Simulation summary

formula & space group & system & theory & remark & lowest resonant phonon-scattering frequency (sharp or broad, from the scattering phase shifts) [THz] \\
\hline
3C-SiC & F-43m & interstitial Ti, charge +4 & HSE06 (partly with r2SCAN force constants) + T-matrix & not checked against measurements; the defect's scattering is probably a little low; a charged defect's resonance can depend on the cell's size; from a small supercell, whose images affect the defect strongly & 7.8 \\
magnesium oxide (MgO) & Fm3̄m, no. 225 & Co-for-Mg substitution, defect charge of +1 & HSE06 (partly with r2SCAN force constants) + T-matrix & not checked against measurements; the defect's scattering is probably a little low; a charged defect's resonance can depend on the cell's size & 11 \\
wurtzite AlN & P6₃mc, no. 186 & S-for-N substitution, defect charge of +1 & r2SCAN + T-matrix & not checked against measurements; the defect's scattering is probably a little low; a charged defect's resonance can depend on the cell's size & 5.3 \\
wurtzite ZnO & P6₃mc, no. 186 & La-for-Zn substitution, defect charge of +1 & PBEsol (partly with r2SCAN force constants) + T-matrix & not checked against measurements; the defect's scattering is probably a little low; a charged defect's resonance can depend on the cell's size & 1.5 \\
β-Ga2O3 & C2/m & Fe on Ga's site, octahedral Ga site, charge +1, 2 unpaired electrons & HSE06 (partly with r2SCAN force constants) + T-matrix & not checked against measurements; the defect's scattering is probably a little low; a charged defect's resonance can depend on the cell's size; leaves out scattering by the defect's spin or reorientation; the change in the bonds probably reaches beyond the atoms calculated & 5.0 \\
C & Fd3̄m, no. 227 & substitutional Ce dopant, defect charge of +2 & PBEsol (partly with r2SCAN force constants) + T-matrix & not checked against measurements; from a small supercell, whose images affect the defect strongly & 5.0 \\